Calculations on the reaction MoO2Br* + H2 → MoHO2* + HBr on methyl-functionalized amorphous SiO$_2$ representing SiOCH (Si-CH$_3$ density 2.8 nm⁻², OH density 1.4 nm⁻²) after the surface reaction O-H* + MoO$_2$Br$_2$ → O-MoO$_2$Br* + HBr (surface cell area 1.45 nm²) with r2SCAN+rVV10 (remark: not checked against measurements; one patch of a glass that a learned potential made; the slab may have a lower form) yield an activation barrier from the adsorbed state of 1.49 eV, a ΔE‡ relative to the separated reactants of 1.44 eV, an energy of the adsorbed products relative to the separated reactants of 1.23 eV, an overall reaction energy, separated reactants to separated products of 1.56 eV and a desorption energy E$_{des}$ of the gas-phase product of 0.32 eV. With HSE06-D3(BJ)//r2SCAN+rVV10, we obtain for the etch step (*Si)2(*SiH)SiH + H2O(g) → (*Si)2(*SiH)Si(OH) + H2(g) (H2O replacing H) on Si(100)-(2×1), with one H on each dimer atom (1.18 nm² cell) (remark: r2SCAN+rVV10 missed its lab check on barriers) an activation energy from the adsorbed state of 1.67 eV, a saddle-point energy relative to the separated reactants of 1.45 eV, a reverse barrier height referenced to the adsorbed products of 2.00 eV and an effective barrier including desorption, defined as the largest rise from any state to a later state of 1.67 eV. With rev-vdW-DF2//r2SCAN+rVV10, we obtain for the reaction O-H* + MoO2Br2 → O-MoOBr2(OH)* on TiN(111) terminated by a full O overlayer where the next N plane would sit, with one H per three O (surface cell area 0.93 nm²) (remark: r2SCAN+rVV10 missed its lab check on barriers; crowded by its periodic images; the adsorbed molecule is an ion) an activation barrier from the adsorbed state of 0.07 eV. With ωB97M-V//r2SCAN+rVV10, we obtain for the reaction O-MoCl4* + H2O → O-MoCl3(OH)* + HCl (co-reactant's ligand exchange; following O-H* + MoCl5 → O-MoCl4* + HCl; the grafted Mo is bonded to one O of the surface) on hydroxylated α-Al$_2$O$_3$ substrate, (0001) face, bridging OH site density 15.3 nm⁻² (1.37 nm² supercell) (remark: r2SCAN+rVV10 missed its lab check on barriers) an activation energy from the adsorbed state of 0.91 eV, a ΔE$_{TS}$ with reactants at infinite separation as reference of 0.19 eV, an E$_b$,rev referenced to the adsorbed products of 0.38 eV and an energetic span of the reaction path, desorption included (largest rise from any state to a later one) of 0.98 eV. Calculations on the reaction O-H* + HfCpCl3 → O-Hf(C5H5)Cl2* + HCl (HfCpCl3 = trichloro(cyclopentadienyl)hafnium) on β-Si$_3$N$_4$(0001) surface with OH and NH densities of 6.0 and 6.0 nm⁻², respectively (surface cell area 1.50 nm²) with ωB97M-V//r2SCAN+rVV10 (remark: r2SCAN+rVV10 missed its lab check on barriers; includes a surface proton's move; the slab has a lower form) yield an activation barrier from the adsorbed state of 1.17 eV. Calculations on the reaction Hacac → acac* + H* (by O-H scission; Hacac = acetylacetone (enol)) on hydroxylated monoclinic ZrO2(-111), with 4.5 bridging OH per nm² (1.33 nm² cell) with optB88-vdW//r2SCAN+rVV10 (remark: r2SCAN+rVV10 missed its lab check on barriers; a lower path may exist) yield an activation barrier from the adsorbed state of 0.16 eV and a ΔE‡ relative to the separated reactants of -1.06 eV. Calculations on the reaction MoO2Cl2 → MoO2Cl2* (between the inhibitors) at a full inhibitor layer of ethanol (bound by EtOH → C2H5O* + ½ H2; 5.9 per nm²) on bare Mo(110) slab (surface cell area 1.54 nm²) with rev-vdW-DF2//r2SCAN+rVV10 (remark: not checked against measurements; the adsorbed precursor is ionized, so this holds only at about one per cell; the inhibitors move aside, over an unknown barrier; the top may be a constrained point on the way into the layer) yield an activation barrier from the adsorbed state of 0.40 eV. With r2SCAN+rVV10, we obtain for the reaction CH3O3S* + H2 → MeSO3H + H* at a full inhibitor layer of methanesulfonic acid (bound by MeSO3H → CH3SO3* + ½ H2; 5.7 per nm²) on bare Ru(0001) slab (surface cell area 1.57 nm²) (remark: this method missed its lab check on layers' densities and losses; a higher saddle may lie on the way; the reference surface relaxed to a lower form) an activation barrier from the adsorbed state of 1.57 eV and a ΔE‡ relative to the separated reactants of 0.80 eV. With RPBE//r2SCAN+rVV10, we obtain for the ligand transfer F* + Si(CH3)4 → CH3* + SiF(CH3)3, which hands CH3 to a top Al atom (originally bonded to 6 F) on α-AlF$_3$(01$\bar{1}$2) at its sixfold-coordinated site (1.92 nm² supercell) (remark: r2SCAN+rVV10 missed its lab check on barriers; a lower path may exist) an activation energy from the adsorbed state of 2.48 eV, a saddle-point energy relative to the separated reactants of 2.61 eV and a reverse barrier height referenced to the adsorbed products of 0.90 eV. With rev-vdW-DF2//r2SCAN+rVV10, we obtain for the reaction SiH3CH3(g) → SiH2CH3* + H* (dissociative adsorption) at the two atoms of one dimer (bare Si and bare Si) on Si$_{0.25}$Ge$_{0.75}$ (001) surface, 2×1 reconstruction, no adsorbates (2.51 nm² supercell) (remark: r2SCAN+rVV10 missed its lab check on barriers; one random arrangement of the alloy) an activation energy from the adsorbed state of 0.36 eV, a ΔE$_{TS}$ with reactants at infinite separation as reference of -0.09 eV, an activation energy for the back reaction of 1.89 eV and an overall activation energy, largest rise from any state to a later one of 0.36 eV. Calculations on the reaction Ga(CH3)3(g) → Ga(CH3)2* + CH3* (dissociative adsorption; Ga(CH3)2 goes to the N atom and CH3 to the Ga atom) at two top atoms that surface each other across a trough (bare Ga and bare N) on clean (10$\bar{1}$0)-oriented GaN surface (1.32 nm² supercell) with r2SCAN+rVV10 (remark: this method missed its lab check on barriers) yield an activation energy from the adsorbed state of 0.02 eV, a ΔE$_{TS}$ with reactants at infinite separation as reference of -1.65 eV and an activation energy for the back reaction of 0.36 eV. Calculations on the reaction PH3(g) → PH2* + H* (dissociative adsorption) at the two atoms of one dimer (bare Si and bare Si) on clean Si$_{0.5}$Ge$_{0.5}$(001)-(2×1) strained to Si (−2.0%) (2.36 nm² supercell) with RPBE//r2SCAN+rVV10 (remark: r2SCAN+rVV10 missed its lab check on barriers; one random arrangement of the alloy) yield an activation energy from the adsorbed state of 0.83 eV, a ΔE$_{TS}$ with reactants at infinite separation as reference of 0.10 eV and an activation energy for the back reaction of 1.71 eV. With rev-vdW-DF2//r2SCAN+rVV10, we obtain for the reaction Si2H6(g) → SiH3* + SiH3* (dissociative adsorption) at the two atoms of one dimer (bare Si and bare Si) on Si(001)-(2×1) with spectator H adatoms and a single Sn atom in the closest equivalent top-layer site without a direct bond to the reaction site (2.36 nm² supercell) (remark: r2SCAN+rVV10 missed its lab check on barriers) an activation energy from the adsorbed state of 0.53 eV, a ΔE$_{TS}$ with reactants at infinite separation as reference of 0.10 eV, an activation energy for the back reaction of 2.59 eV and an overall activation energy, largest rise from any state to a later one of 0.53 eV. With r2SCAN+rVV10, we obtain for the etch step CH3F(g) → CH3 (on 1 O) + F (on 2 In) (CH3F breaking its C-F bond) on bare (111)-oriented bixbyite In$_2$O$_3$ surface (cell area 1.78 nm²) (remark: not checked against measurements) an activation energy from the adsorbed state of 1.66 eV, a saddle-point energy relative to the separated-reactant asymptote of 0.98 eV and an energy barrier for the reverse reaction of 3.18 eV. Calculations on the reaction RuO3(OH)* + H2 → RuHO2(OH)2* on Cu2O(100) with 5.6 bridging OH per nm² (a model of copper's native oxide), carrying the product of O-H* + RuO4 → O-RuO3(OH)* (surface cell area 1.43 nm²) with HSE06-D3(BJ)//r2SCAN+rVV10 (remark: not checked against measurements; a spin crossing wasn't calculated; the precursor's own reaction is doubtful) yield an activation barrier from the adsorbed state of 1.53 eV and a ΔE‡ relative to the separated reactants of 1.42 eV. With r2SCAN+rVV10, we obtain for the reaction SiH3CH3(g) → SiH2CH3* + H* (dissociative adsorption; SiH2CH3 goes to the Ge atom and H to the Si atom) at the two atoms of one dimer (bare Si and bare Ge) on clean Si$_{0.75}$Ge$_{0.25}$(001)-(2×1) strained to Si (−1.0%) (2.36 nm² supercell) (remark: this method missed its lab check on barriers; one random arrangement of the alloy) an activation energy from the adsorbed state of 0.47 eV, a ΔE$_{TS}$ with reactants at infinite separation as reference of -0.18 eV, an activation energy for the back reaction of 1.81 eV and an overall activation energy, largest rise from any state to a later one of 0.47 eV. Calculations on the reaction Br* + H* → HBr (ligand's removal by adsorbed hydrogen; following HBr → Br* + H*) on bare W(110) (1.13 nm² cell) with rev-vdW-DF2//r2SCAN+rVV10 (remark: not checked against measurements; no saddle was found) yield an E$_{act}$ of 2.91 eV. Calculations on the reaction Si-O + H2O → Si-OH + H-O of one molecule with one Si-O bond in organosilicate glass (SiCOH) with two methyl groups to three Si (modelled as Si27C18O45H54) (at the bond with the lowest transition state found) with rev-vdW-DF2 on r2SCAN+rVV10 geometries (remark: barely checked against measurements; the glass is a bond-switching model; probably about 0.2 eV too low, to judge by coupled cluster on molecules) yield a reaction barrier measured from the molecule's most stable state beside the bond of 1.28 eV. Calculations on the reaction Sb(CH3)3(g) → Sb(CH3)2* + CH3* (dissociative adsorption) at two bonded surface atoms (bare Ge and bare Ge) on otherwise H-terminated Ge(110) (1.36 nm² supercell) with r2SCAN+rVV10 (remark: this method missed its lab check on barriers; a higher saddle may lie on the way) yield an activation energy from the adsorbed state of 1.59 eV, a ΔE$_{TS}$ with reactants at infinite separation as reference of 0.38 eV and an activation energy for the back reaction of 2.56 eV. Calculations on the reaction Si-H* + MoO2Cl2 → Si-MoO2Cl* + HCl on H-terminated 4H-SiC(0001) (one H per surface Si atom) (surface cell area 0.98 nm²) with rev-vdW-DF2//r2SCAN+rVV10 (remark: r2SCAN+rVV10 missed its lab check on barriers; a lower path may exist; on the hexagonally stacked one of this polytype's two terraces) yield an activation barrier from the adsorbed state of 2.57 eV and a ΔE‡ relative to the separated reactants of 2.30 eV. Calculations on the etch step *Pt + *F → PtF(g) (the Pt is an adatom, and takes F from the terrace) on Pt(111) with a terrace F density of 0.9 per nm² (1.07 nm² supercell) with rev-vdW-DF2//r2SCAN+rVV10 (remark: not checked against measurements; another form of the site takes a further ligand with no barrier; its electronic state is in doubt; the saddle may be that of another motion) yield an E$_{act}$ of 0.24 eV and a reverse barrier height referenced to the adsorbed products of 1.21 eV. Calculations on the reaction SiMe2(nOct)(NMe2) → C12H28NSi* + H* (by C-H scission; SiMe2(nOct)(NMe2) = (dimethylamino)dimethyl(octyl)silane) on bare Cu(111) slab (surface cell area 1.48 nm²) with optB88-vdW//r2SCAN+rVV10 (remark: r2SCAN+rVV10 missed its lab check on barriers; crowded by its periodic images) yield an activation barrier from the adsorbed state of 1.39 eV and a ΔE‡ relative to the separated reactants of -0.28 eV. Calculations on the reaction NH3(g) → NH2* + H* (dissociative adsorption; NH2 goes to the Al atom and H to the N atom) at two top atoms that surface each other across a trough (bare Al and bare N) on clean (10$\bar{1}$0)-oriented AlN surface (1.23 nm² supercell) with RPBE//r2SCAN+rVV10 (remark: r2SCAN+rVV10 missed its lab check on barriers) yield an activation energy from the adsorbed state of 0.16 eV, a ΔE$_{TS}$ with reactants at infinite separation as reference of -1.21 eV and an activation energy for the back reaction of 0.30 eV. Calculations on the reaction HfCl4 → HfCl3* + Cl* (dissociative adsorption) on uncovered Co(0001) surface (0.84 nm² supercell) with rev-vdW-DF2//r2SCAN+rVV10 (remark: r2SCAN+rVV10 missed its lab check on barriers) yield an activation energy from the adsorbed state of 0.10 eV, a ΔE$_{TS}$ with reactants at infinite separation as reference of -1.75 eV, an activation energy for the back reaction of 0.10 eV and an overall activation energy, largest rise from any state to a later one of 0.10 eV.